## TiVO₄ (Cmmm, orthorhombic), (100) surface plane, 9.8-Å-thick slab
DFT-PBE results
surface energy γ: 0.55 J m-2

## RbCuHfN₂ (P-4m2, tetragonal)
revTPSS results
theoretical E_gap: 0.21 eV